Computed values

[LDA] Mg₅S₉SbZn₃ in P1, two solute atoms far from each other (remark: doubtful: it includes the strain energy of another functional's geometry): E(pair) − E(isolated defects) = -0.245 eV